crystal, symmetry, case, functional, remark, result
gas-phase reaction e + ZrCl3(OAc) → ZrCl3 + OAc⁺ + 2e with rearrangement of the cation, -, -, ωB97M-V//ωB97X-D3(BJ), not checked against measurements, thermodynamic threshold energy at 0 K 12.97 eV
W, Im-3m, "in tension along [211], other stresses relaxed", GGA-PBEsol, the same calculation in r2SCAN missed its lab check, tensile σ_ideal (first true-stress peak) 31.5 GPa
HCOO* → CO2* + H* on Ru(10-15), -, -, RPBE//rev-vdW-DF2, not checked against measurements, "reaction energy relative to isolated adsorbed species, without coadsorbate interactions 0.50 eV"
bare TiN(100), -, "tricarbonyl(1,3-cyclohexadiene)ruthenium adsorbed on a full inhibitor layer of bis(dimethylamino)dimethylsilane (bound by SiMe2(NMe2)2 → SiC4H12N* + C2H6N*; 1.1 per nm²), less one molecule per cell,, 1.78 nm² cell", optB88-vdW//r²SCAN+rVV10, not checked against measurements, "molecular E_ads, negative for exothermic adsorption -1.13 eV"
atomic C adsorbed on Mo/N-terminated β-Mo2N(001), -, -, rev-vdW-DF2, -, minimum adsorbate–surface C–Mo distance 2.09 Å
Al2SiO5 on GaN(0001), -, O atom (bonded to 1 Si at 1.59 Å and 1 Al at 1.74 Å with an angle of 117°; 5.3 Å into the amorphous Al2SiO5 from the interface at the N face (000-1) of GaN) in a stack, HSE06 ΔSCF, atoms' shifts narrowly missed their lab check; one small model of the interface, O 1s BE shift (reference: mean peak position inside the amorphous Al2SiO5 film) -0.94 eV
gaseous PtBr⁻, -, anion of: platinum monobromide, ωB97M-V//ωB97X-D3(BJ), -, 2S+1 (ground state) 1
rock salt GaN with Er on 50% of the cation sites, -, "stress-free, one quasi-random Ga24Er24N48 cell", LDA, not checked against measurements, a lattice parameter 4.574 Å
Hf0.5Zr0.5O2 (polar orthorhombic Pca2₁) doped with Er on 12.5% of the cation sublattice and charge-balanced by vacancies on 3.12% of O sites, -, "stress-free, one quasi-random Hf14Zr14Er4O62 cell", r²SCAN+rVV10, -, density (ρ) 8.266 g cm⁻³; effective polar vibrational mode frequency 287 cm^-1
two-atom system of uncharged C and Cl in free space, -, "lowest electronic state found, spin-unrestricted", scalar-relativistic Hartree-Fock, unlike r2SCAN's, N↑ − N↓ at 0.25 Å separation 3
clean Cu(111) surface, -, "reaction Hhfac → hfac* + H* (by O-H scission; Hhfac = hexafluoroacetylacetone (enol)), 0.88 nm² cell", optB88-vdW//r²SCAN+rVV10, r2SCAN+rVV10 missed its lab check on barriers, Ea from the adsorbed state 0.48 eV; transition-state energy relative to the separated reactants 0.21 eV
"interstitial metal atom, Ni, in a-SiN:H with hydrogen concentration of 20 at.%", -, "charge +3, Fermi level at mid-gap, mean over cells' lowest sites", r²SCAN, not checked against measurements; the glass is a bond-switching model; charge or spin leaves the guest in some cells; the guest binds to a flaw of the glass in some cells, solution energy with bulk nickel as the reference state 5.90 eV; solution energy relative to a free Ni atom 1.31 eV
Rh(acac)3 adsorbed on Rh(111) precovered with 3.8 NH per nm², -, "1.57 nm² cell, acac: acetylacetonate", optB88-vdW//rev-vdW-DF2, the same calculation in rev-vdW-DF2 missed its lab check on clean surfaces, Ead (negative = bound) -1.55 eV; adsorption energy relative to that on the clean surface (positive = destabilized) 0.97 eV
gas-phase cleavage of Ni(CO)4⁺ into Ni(CO)3 and CO with charge retention on CO, -, -, ωB97M-V//ωB97X-D3(BJ), "not checked against measurements; unsure, as CCSD(T) disagrees; the double hybrid and the other functionals disagree; may be wrong, to judge by measurements", 0 K dissociation energy 7.44 eV
alpha-Al2O3, R-3c, "tin incorporated on the aluminum sublattice, charge 0, spin 1/2, about C3 symmetry, nucleus: Al with 6 O at 1.85 to 1.97 Å, 3.67 Å from the atom with the most spin, mean of 3 alike", HSE, this charge is never the stable one; the isotropic part lacks core polarization, a_iso(²⁷Al) 3.09 MHz; ²⁷Al anisotropic hyperfine constant b (A∥ = a + 2b) 0.29 MHz
amorphous In-Ga-Zn-O (In:Ga:Zn = 4:2:3), -, "In atom (bonded to 6 O; 3.14 Å from the defect) at interstitial H (charge -1; as a hydroxyl; nearest metals In at 2.4 Å, In at 2.5 Å, Ga at 2.9 Å, Ga at 2.9 Å and In at 3.1 Å)", r²SCAN, "such values missed their lab check, which had only other elements; a learned potential made the glass; it may ionize in a larger cell; metals trap two of the electrons, and in HSE06 such forms are almost never as stable as charge +1; includes a lasting rearrangement of the glass", ¹¹⁵In NMR quadrupolar coupling parameter C_Q -50 MHz; EFG tensor asymmetry 0.70
MeCp overlayer on Ir(211), -, 1.82 nm² cell, rev-vdW-DF2, not checked against measurements, mean energy of formation per adsorbate from CH4(g) and H2(g) at 0.5 per nm² 3.52 eV; mean energy of formation per adsorbate from CH4(g) and H2(g) at 1.1 per nm² 3.56 eV; mean energy of formation per adsorbate from CH4(g) and H2(g) at 1.6 per nm² 3.69 eV; mean energy of formation per adsorbate from CH4(g) and H2(g) at 2.2 per nm² 3.79 eV; mean energy of formation per adsorbate from CH4(g) and H2(g) at 2.7 per nm² 4.23 eV; mean energy of formation per adsorbate from CH4(g) and H2(g) at 3.3 per nm² 4.65 eV
"NH2/NH-terminated amorphous Si3N4 (4.3 NH2/nm², 4.3 NH/nm²)", -, "reaction N-H* + Ru(tmm)(CO)3 → N-Ru(CO)3(tmm·H)* (Ru(tmm)(CO)3 = tricarbonyl(trimethylenemethane)ruthenium), 1.16 nm² cell", ωB97M-V//r²SCAN+rVV10, r2SCAN+rVV10 missed its lab check on barriers; its edge-sharing tetrahedra may be unusually reactive; one patch of a glass that a learned potential made; the reference surface relaxed to a lower form; the saddle may be that of another motion; the slab has a lower form, transition-state energy relative to the separated reactants 0.55 eV
InGaZnO4 in the amorphous phase, -, "O atom (of a hydroxyl; neighbours Zn at 1.99 Å (which has 5 O), Ga at 2.01 Å (5 O), Zn at 2.25 Å (4 O); H at 0.989 Å; 0.99 Å from the defect) at interstitial H (charge +1; as a hydroxyl; nearest metals Ga at 2.5 Å, Zn at 2.5 Å, Zn at 2.7 Å, Ga at 2.7 Å and Ga at 2.8 Å)", r²SCAN, "not checked against measurements; a learned potential made the glass; includes a lasting rearrangement of the glass; without the cell's charged background, about 0.2 eV higher per unit of positive charge; with the core hole its sign may differ", initial-state O 1s core-level binding energy shift relative to the O average in the defect-free film 0.42 eV; initial-state oxygen 1s core-electron binding energy minus that of the same atom without the defect 0.98 eV
NP-LaPdSn, -, "r2SCAN structure, axes b < a < c", HSE06 + Boltzmann transport with a constant mean free path, the same calculation in r2SCAN missed its lab check, "ordinary Hall coefficient R0 at 295 K in a weak field parallel to a (negative for electron-like carriers) 6.13 ×10⁻¹⁰ m³/C; ordinary Hall coefficient R0 at 295 K in a weak field parallel to b (negative for electron-like carriers) -2.75 ×10⁻¹⁰ m³/C; ordinary part of the weak-field Hall coefficient at 295 K for H//c (RH < 0 if electron-like) 4.58 ×10⁻¹⁰ m³/C; 295 K ordinary Hall coeff. (low field, avg. over directions, − for electrons, + for holes) 2.65 ×10⁻¹⁰ m³/C"
the reaction SiH2Cl2* → SiHCl2* + H* on Co/Si-terminated CoSi(100) precovered with 8.5 Cl per nm², -, 1.17 nm² cell, harmonic transition-state theory on optB88-vdW//rev-vdW-DF2, the same calculation in rev-vdW-DF2 missed its lab check on clean surfaces' barriers; the surface itself rearranges; it may split as it lands; getting through the layer probably has a higher barrier, "log10(k1/s⁻¹), forward step, T = 200 °C -2.8; log10(k1/s⁻¹), forward step, T = 300 °C -0.3; log10(k1/s⁻¹), forward step, T = 400 °C 1.4"
the gas-phase dissociation HfF4(thf) → HfF4 + THF, -, thf: tetrahydrofuran, r²SCAN-D4//ωB97X-D3(BJ), not checked against measurements, BDE(0 K) 1.02 eV
aqueous cleavage of the Si-N bond of Si(SiH3)(NH2)2-NHSiH3 (a cluster model of silicon-rich nitride) by acid hydrolysis with H3O⁺, -, "3 further explicit waters, etchant at 1 mol/L, an alternative to the lowest path found, associative path", r²SCAN-D4/SMD//B3LYP-D4, this method missed its lab check; ωB97M-V's Si-N barriers are far below those from measured etch rates, activation free energy at 25 °C (largest rise from the reactants or any earlier minimum) 60.1 kJ/mol
Si, -, "carbon on a lattice site complexed with nitrogen on a lattice site, in its lowest form at each charge", HSE, -, "relaxation volume of the defect with charge -1, electron chemical potential at the VBM -37.9 Å^3; V_rel (q = -1, EF = CBM) -35.0 Å^3; biaxial strain coefficient of the formation energy ((001) plane, tensile strain positive) in charge state -1, Fermi energy at the valence-band maximum 292 meV/%; strain derivative of the defect formation energy for uniaxial stress along [110] (tensile strain positive), charge state -1, EF at the VBM, minimum over defect orientations 32 meV/%; max. dE_f/dε over orientations (uniaxial stress ∥ [110], tensile ε > 0, q = -1, EF = E_VBM) 241 meV/%"
amorphous In-Ga-Zn-O (In:Ga:Zn = 3:1:1), -, "O atom (bonded to 3 In at 2.03 to 2.09 Å), defect-free, quenched sample 2", r²SCAN with semicore states, such values missed their lab check; a learned potential made the glass, ¹⁷O QCC (C_Q) 4.93 MHz
two-atom system of uncharged Mn and Se in free space, -, "lowest electronic state found, head-on collision, by centre-of-mass energy", scalar-relativistic ωB97M-V, not checked against measurements, r_min(E = 1000 eV) 0.552 Å; r_min(E = 3000 eV) 0.387 Å
α-cristobalite SiO2(101) with 4.9 single silanols per nm², -, "Si atom (in a molecule with no bond to the surface; bonded to O and 3 C) of intact adsorbed SiMe3(OMe), coverage 0.61 per nm²", r²SCAN ΔSCF on r²SCAN+rVV10 geometries, not checked against measurements, core-level Si 2p3/2 binding-energy shift (relative to Si bonded to O and 3 C in gaseous SiMe3(OMe)) 0.18 eV; initial-state part of the Si 2p3/2 shift (relative to Si bonded to O and 3 C in gaseous SiMe3(OMe)) 0.81 eV; final-state (screening) part of the Si 2p3/2 shift (relative to Si bonded to O and 3 C in gaseous SiMe3(OMe)) -0.63 eV
amorphous ternary oxide containing indium and gallium in a mole ratio of 3 to 1, -, "18 Ga atoms, defect-free, quenched sample 1", HSE06 on r²SCAN geometries, such values missed their lab check; a learned potential made the glass, all-site mean magnitude of C_Q (eQV_zz/h) for ⁷¹Ga 18.2 MHz; average magnitude of C_Q(⁷¹Ga) for the 8 Ga atoms bonded to 4 O 21.3 MHz; average magnitude of C_Q(⁷¹Ga) for the 10 Ga atoms bonded to 5 O 15.7 MHz
hydroxylated m-HfO2(-111) slab with 2.3 singly coordinated and 2.3 bridge-bonded OH groups per nm² of surface, -, "C atom (bonded to 3 H and C) of intact adsorbed EtSH, coverage 0.76 per nm²", PBEsol ΔSCF on r²SCAN+rVV10 geometries, not checked against measurements, binding-energy shift of the C 1s photoelectron peak relative to C attached to 3 H and one C in gaseous ethanethiol -0.79 eV
the gas-phase dissociative electron attachment e⁻ + Ni(acac)2 → Ni(acac) + acac⁻, -, acac: acetylacetonato, B2GP-PLYP-D3(BJ)//ωB97X-D3(BJ), not checked against measurements; a ground state's spin is unsure, thermodynamic threshold energy at 0 K 0.44 eV
anatase TiO2 supercell of 8 formula units with 1 Zn and 1 W substituting for Ti, -, "lowest arrangement found, stress-free, space group P-42m, the ideal anatase cell's axes a ≤ b", GGA-PBEsol, the same calculation in PBEsol on the r2SCAN+rVV10 structure missed its lab check, high-frequency dielectric constant along a 6.50; optical dielectric constant along the b axis 6.50; optical permittivity ε∞ along c 5.92
amorphous ternary oxide containing gallium and zinc in a mole ratio of 2 to 1, -, "Ga atom (bonded to 4 O; 3.94 Å from the defect) at interstitial H (charge -1; as a hydroxyl; nearest metals Ga at 2.5 Å, Ga at 2.5 Å, Zn at 2.6 Å, Zn at 2.7 Å and Ga at 3.1 Å)", r²SCAN, "such values missed their lab check; a learned potential made the glass; metals trap two of the electrons, and in HSE06 such forms are almost never as stable as charge +1; includes a lasting rearrangement of the glass; the sign means little, as η is near 1", ⁷¹Ga QCC (C_Q) 20.7 MHz; EFG tensor asymmetry 0.93